First-principles data

[r²SCAN (Freysoldt)] vacant triply coordinated oxygen site next to a single Sn atom in HfO₂ with Δμ(O) set to −3.9 eV: adiabatic detrapping energy of the first captured electron = 2.06 eV, structural relaxation energy associated with the first electron = 1.53 eV, defect correlation energy U = -0.531 eV, Eb = 0.379 eV